MgCdS2 (P3m1) (temperature: 300) was studied in r2SCAN+rVV10, where its lattice contribution to the c-axis thermal conductivity at 300 K from Boltzmann transport theory at the r2SCAN level equals 2.94 W/m·K. Within HSE06, In2GeS (Pna21) is found to have a net magnetization of 0.00 μB/atom. Li3Ag3PbBr8 (R-3m) was studied in r2SCAN+rVV10, where its shear modulus G equals 12 GPa and its Young's modulus (Y) equals 33 GPa. Sc2Zn2O (Fd-3m) was studied in r2SCAN+rVV10, where its mean atomic volume equals 18.6 Å^3/atom. Within r2SCAN+U, Cd2NiO4 (P4122) (temperature: 300, grain: 20) is found to have a κph ∥ c (300 K, BTE, r2SCAN with Hubbard U) of 4.22 W/m·K. Within r2SCAN+rVV10, Rb4Ge2Sb2OS7I2 (P1) is found to have a net magnetization of 0.00 μB/atom. Within r²SCAN, Ni3SiH (R-3c) is found to have a ΔHf of -0.30 eV per atom. BaInNb2O6 (Fm-3m) (wavelength: 633, thickness: 10) was studied in r²SCAN, where its reflectance contrast between polarisations at 633 nm equals 0 points. Within r2SCAN+rVV10, YTe (P63/mmc) is found to have a net magnetization of 0.00 μB/atom. Within Boltzmann equation in the hybrid HSE06, ZnGaGeN3 (C2221) (temperature: 300) is found to have an average κL at 300 K (HSE06, BTE) of 73.93 W/m·K, a min. principal κL (300 K, BTE, HSE06) of 70.10 W/m·K, a κL,max/κL,min at 300 K (HSE06, BTE) of 1.13, a phonon ⟨Γ/ω⟩ at 300 K (HSE06, BTE) of 0.44 % and a proportion of lattice thermal conductivity due to interband phonon tunnelling at 300 K (Boltzmann transport, HSE06) of 0.45 %. Within r²SCAN, Sc3TaN4 (Pm-3m) is found to have a bulk modulus of 253 GPa. Within r²SCAN, LiNi2Al (I4/mmm) is found to have a ΔHf of -0.36 eV per atom. Tl3VO5 (P4/nmm) was studied in r2SCAN+U, where its net magnetization equals 0.00 μB/atom. Within r2SCAN+rVV10, La3YSb4Te4 (P4mm) is found to have a Sb EFG Vzz of -45.16 10²¹ V/m², an antimony quadrupole asymmetry parameter of 0.00 and a ¹²¹Sb NQR frequency ν2 (±3/2 ↔ ±5/2) of 177.9 MHz. Within HSE06, Pb7Bi4Te11Se2 (P-3m1) is found to have a computed lowest direct bandgap of 0.70 eV. Within r2SCAN+D4, Ti2Zn2N (P-3m1) is found to have a net magnetization of 0.00 μB/atom. Within r2SCAN with spin-orbit coupling, by independent particles and with the shift to HSE06's gap, where absorption reaches 1 per μm, Li6Zn2In4Ga8Se12S5 (P3m1) (gap: HSE06, wavelength: 589, thickness: 500) is found to have a photon energy at which the absorption coefficient reaches 1 μm⁻¹ with spin-orbit coupling of 1.57 eV. Within r²SCAN, AgAl5 (P63/mmc) is found to have a ρ of 4.16 g/cc, an E_hull (compound itself excluded from the hull) of 13 meV per atom, a cohesive energy per atom of 3.47 eV per atom and a density of states at the Fermi level of 0.36 per eV per atom. Pt4Zn3Ga (Pmmm) (spin-orbit: if heavy) was studied in Ziman's formula (on r2SCAN's electron-phonon coupling, with PBEsol's spin-orbit correction), where its temperature coefficient of the phonon-limited resistivity at 300 K (r2SCAN, with any spin-orbit correction) equals 0.345 % per K. Pt9AuAs2Se6 (P1) was studied in PBEsol, where its ΔHf equals -0.29 eV per atom. α-FeSi2 was studied in r²SCAN, where its α_sol (flat surface) equals 57 %, its daylight transmittance at a film thickness of 10 nm equals 26 %, its negative of the ratio of the real to the imaginary part of the permittivity at 633 nm equals 0.00, its reflectance at 633 nm equals 44 % and its reflectance contrast between polarisations at 633 nm equals 18 points. Within r²SCAN, ScPdHg2 (Fm-3m) is found to have a ΔHf of -0.46 eV per atom. Within r2SCAN+rVV10, W5Mo(1 1 0) (Cmmm) is found to have a work function φ of 4.09 eV. NaTaO2 (R3m) was studied in r²SCAN, where its ρ equals 8.96 g/cc and its cohesive energy per atom equals 6.09 eV per atom.